{"compound": "Ag2CuIn", "space_group": "C2/m", "method": "DFT-r2SCAN", "calculated electronic band gap [eV]": 0.00}
{"compound": "Al4Ni2PtRu", "space_group": "#123", "system": "copper at the nickel position (Cu(Ni)) (site 1 of 2), 1 in every 8 substituted", "method": "DFT (LDA)", "remark": "doubtful: it includes the strain energy of another functional's geometry", "energy of substitution [eV]": 0.90}
{"compound": "CoIrHfSc", "space_group": "#216", "system": "(1 1 0) face, 4.5 Å thick film", "method": "BEEF-vdW", "work function [eV]": 3.96}
{"compound": "Ti2Hf3Sb3", "space_group": "#193", "system": "niobium at the titanium position (Nb(Ti)), 12.5% Nb doping", "method": "DFT-r2SCAN", "density of states N(E) averaged over approximately E_F ± 0.4 eV [states/eV per atom]": 0.758}
{"compound": "Ti3Sc", "space_group": "#59", "system": "neutral scandium on the titanium site (Sc(Ti)) (site 1 of 2), 32-atom supercell, Ti-rich conditions", "method": "SCAN+rVV10", "remark": "doubtful: it includes the strain energy of another functional's geometry", "E_form [eV]": -0.03}
{"compound": "CaZrF6", "space_group": "Cmme", "system": "neutral Ca-on-Zr antisite, 32-atom cell", "method": "r2SCAN50", "net spin magnetisation per cell [Bohr magnetons]": 2}
{"compound": "Zn2SrF6", "space_group": "#12", "system": "(0 1 0) face, 4.0 Å thick film", "method": "N12", "electron affinity χ [eV]": 2.90}
{"compound": "V2ZrHf2Se10", "space_group": "#12", "system": "ultrathin sheet, 2-layer-thick film", "method": "r2SCAN+D3(BJ)", "work function [eV]": 5.89}
{"compound": "chalcopyrite SnZnSb2", "system": "hafnium at the zinc position (Hf(Zn)), 1 in every 8 substituted", "method": "SevenNet-l3i5 (machine-learned potential)", "energy of substitution [eV]": 0.78}
{"compound": "TiPtS3Se", "space_group": "Cm", "system": "neutral Ti vacancy, 36-atom cell, from the pure elements", "method": "rev-vdW-DF2", "remark": "doubtful: it includes the strain energy of another functional's geometry", "E_form [eV]": 5.86}
{"compound": "Ca5Mg4Al", "space_group": "P4/mmm", "system": "neutral Al vacancy, 40-atom cell, from the pure elements", "method": "r2SCAN+D3(BJ)", "E_form [eV]": 0.79}
{"compound": "Mo2S3Te", "space_group": "C2/m", "system": "neutral Mo vacancy (next to 4 S and 2 Te), 24-atom cell, from the pure elements", "method": "DFT-HSE06", "remark": "doubtful: it includes the strain energy of another functional's geometry", "E_form [eV]": 5.44}
{"compound": "TlHgF6", "space_group": "#2", "method": "r2SCAN+D3(BJ)", "remark": "doubtful: it includes the strain energy of another functional's geometry", "formation energy [eV/atom]": -1.55}
{"compound": "OsScGe", "space_group": "#189", "system": "neutral osmium on the germanium site (Os(Ge)) (next to 6 Os and 3 Sc), 27 atoms/cell", "method": "HISS", "density of states N(E) averaged over approximately E_F ± 0.4 eV [states/eV per atom]": 0.254}
{"compound": "HgGeSe", "space_group": "#31", "system": "(1 1 0) face, 6.6 Å thick film", "method": "DFT-HSE06", "calculated E_g^dir [eV]": 1.370}
{"compound": "SnTi2ZrS8", "space_group": "#156", "system": "selenium at the sulfur position (Se(S)) (site 2 of 8), 1 in every 24 substituted", "method": "HSE06+D3(BJ)", "calculated maximum gap around the Fermi energy [eV]": 1.101, "calculated gap between the highest occupied and lowest unoccupied levels [eV]": 1.101}
{"compound": "Zn3Pd2Sr2", "space_group": "#12", "system": "(0 1 0) face, 10.3 Å thick film", "method": "DFT-HSE06", "density of states N(E) averaged over approximately E_F ± 0.2 eV [states/eV per atom]": 0.376}
{"compound": "Sc4TiIr5", "space_group": "P4/mmm", "method": "PET-OMAD-S (machine-learned potential)", "elastic tensor component C44 [GPa]": 88.89, "VRH Poisson's ratio": 0.336, "longitudinal sound speed in the polycrystalline material [km s⁻¹]": 4.552, "S-wave velocity of the polycrystalline material [km s⁻¹]": 2.263, "Debye temperature (elastic) [K]": 300.4}
{"compound": "ordered ZnSe0.125Te0.875", "space_group": "#8", "system": "neutral zinc vacancy (V(Zn)) (site 4 of 6), 32-atom supercell, referenced to the pure elements", "method": "DFT-PBEsol", "remark": "doubtful", "E_form [eV]": 2.11}
{"compound": "MoCoP", "space_group": "Pnma", "system": "(100) surface, 8.6 Å film", "method": "DFT-r2SCAN", "work function [eV]": 4.94}
{"compound": "2H-VSe2", "method": "HSE06+D3(BJ)", "remark": "doubtful", "calculated electronic band gap [eV]": 0.20}
{"compound": "In3Ga3As2Sb4", "space_group": "P3m1", "method": "DFT-HSE06", "remark": "doubtful", "calculated gap between the highest occupied and lowest unoccupied levels [eV]": 0.016}
{"compound": "AuRh2Hf2", "space_group": "#127", "system": "(1 0 1) face, 10.3 Å thick film", "method": "MACE-MPA-0 (machine-learned potential)", "γ_surf [J/m2]": 1.61}
{"compound": "Cu3Ni2Pt", "space_group": "#166", "system": "(0001) face, 12.5 Å thick film", "method": "DFT-r2SCAN", "calculated electronic band gap [eV]": 0.00}